Calculated properties

ordered Ta$_2$Se$_{0.5}$S$_{0.5}$ (P4mm, #99) / rev-vdW-DF2 / atomic volume: 17.9 Å³/atom
LaAg2Si2 (I4/mmm), (101) surface / PBE / electron work function: 2.63 eV
threefold-coordinated oxygen vacancy adjacent to Sc and Sr in 6 nm HfO$_2$ on 3.55 nm SiO$_2$ / VASP (PBEsol, Makov-Payne) / binding energy E$_b$: 2.80 eV / program/erase window: 2.04 V / log₁₀(t$_{ret}$/s): 6.04 / log10 erase time (s): -4.19
CaLu3O2N2 (P4/mmm) / PBE / net spin moment: 0.00 Bohr magnetons per atom
Y$_2$BrF$_5$ (P2$_1$/c, #14) / G0W0@r2SCAN / lowest direct E$_g$^QP (G0W0 from r2SCAN): 7.82 eV / smallest vertical gap minus band gap by single-shot GW on r2SCAN orbitals: 0.00 eV
Tl$_2$Sn$_2$S$_5$ (C2/c, #15) / r2SCAN+rVV10 / E$_{form}$: -0.51 eV atom⁻¹
monoclinic RbTaO$_3$ / r2SCAN / computed bandgap: 4.12 eV
Zr$_2$Tl$_2$C (P$\bar{3}$m1, #164) / r2SCAN / computed bandgap: 0.00 eV